First-principles data

According to r2SCAN on HSE06 geometries, interstitial O in β-Si3N4 [P63/m] (charge +1, spin 1/2, about C1 symmetry, nucleus: N with 3 Si at 1.71 to 1.75 Å, 2.7 Å from the atom with the most spin) (remark: in a test radical the isotropic part was over 25% off the all-electron value) has a ¹⁴N Fermi contact hyperfine constant of 6.28 MHz and a ¹⁴N anisotropic hyperfine constant b (A∥ = a + 2b) of 2.52 MHz.